First-principles data

Within LAK on r²SCAN geometries, crystalline InGaZnO4 (R3m) at a substitutional Mn doping level of 1.4×10²¹/cm³ (Zn-site fraction 11.1%) (crystalline, separate Ga and Zn layers, periodic dopants (q = 0), undoped r2SCAN cell, w/o SOC) (remark: not checked against measurements; the valence band edge is ill-defined) is found to have a doping-induced energy shift of the lowest VBM sublevel, majority spin of -0.193 eV, a spectral weight carried by the lowest level split from the top of the valence band, for majority spin of 64 %, a ΔE on doping, 2nd-lowest split VBM level (majority spin) of 1.305 eV and a 2nd-lowest Ev sublevel spectral weight (majority spin) of 27 %.

Within LAK on r²SCAN geometries, the F-43m SiGe host with cadmium incorporated at 1.56% of the germanium lattice positions (3.7×10²⁰ cm⁻³) (chemically ordered alloy, periodic neutral impurities, r2SCAN lattice of the undoped host, spin-orbit coupling neglected) (remark: not checked against measurements; its carriers are neither clearly free nor bound; the valence band edge is ill-defined) is found to have a doping-induced valence-band-edge shift ΔEv for the lowest split component (minority spin) of -0.229 eV, a spectral weight of the lowest VBM-derived level (minority spin) of 50 %, a doping-induced energy shift of the second-lowest VBM sublevel, minority spin of 0.376 eV and a minority-spin spectral weight carried by the second-lowest level arising from the splitting of the valence band maximum (VBM) of 48 %.

Within HSE06 on r²SCAN geometries, bulk AlN (P63mc) in which lead occupies 2.78% of the aluminum positions (impurity density 1.3×10²¹ cm⁻³) (neutral dopants in a periodic supercell, undoped r2SCAN lattice parameters, without SOC) (remark: not checked against measurements) is found to have a doping-induced valence-band-edge shift ΔEv for the lowest split component (minority spin) of -0.478 eV, a spectral weight of the lowest VBM-derived level (minority spin) of 15 %, a doping-induced energy shift of the second-lowest VBM sublevel, minority spin of 0.045 eV and a minority-spin spectral weight carried by the second-lowest level arising from the splitting of the valence band maximum (VBM) of 80 %.

Within HSE06 on r²SCAN geometries, crystalline InGaZnO4 (R3m) at a substitutional Sb doping level of 3.1×10²¹/cm³ (Ga-site fraction 25%) (crystalline, separate Ga and Zn layers, periodic dopants (q = 0, site sym. m), undoped r2SCAN cell, w/o SOC) (remark: not checked against measurements) is found to have a doping-induced shift of the lowest sublevel of the split valence band edge of -0.092 eV, a weight of the lowest split VBM level in the spectral function of 38 %, a shift of the second-lowest VBM sublevel (doped − undoped) of 0.009 eV and a spectral weight carried by the second-lowest component of the split valence band maximum of 40 %.

Within HSE06 on r²SCAN+rVV10 geometries, ruthenium-doped 2H-MoS2 (P63/mmc) at a doping level of 7.7×10²⁰ atoms/cm³ (4.17% Mo-site substitution) (bulk layered host, neutral dopants in periodic supercell geometry, lattice held at undoped r2SCAN+rVV10 values, site sym. mm2, w/o SOC) (remark: not checked against measurements; another form is close in energy, and other methods may prefer it; the valence band edge is ill-defined) is found to have a doping-induced shift of the lowest sublevel of the split valence band edge of -0.154 eV, a weight of the lowest split VBM level in the spectral function of 60 %, a shift of the second-lowest VBM sublevel (doped − undoped) of 0.108 eV and a spectral weight carried by the second-lowest component of the split valence band maximum of 36 %.

Zn2SnO4 (P4122) with Sb on 25% of the Sn sites (3.1×10²¹ cm⁻³) (periodic array of neutral dopants, at the undoped r2SCAN lattice, no spin-orbit coupling) was studied in LAK on r²SCAN geometries (remark: not checked against measurements), where its doping-induced shift of the lowest sublevel of the split valence band edge equals -0.295 eV, its weight of the lowest split VBM level in the spectral function equals 21 %, its shift of the second-lowest VBM sublevel (doped − undoped) equals -0.064 eV, its spectral weight carried by the second-lowest component of the split valence band maximum equals 49 %, its shift upon doping of the third-lowest split VB-edge level equals 0.024 eV and its SW of the third-lowest valence-band-edge sublevel equals 28 %.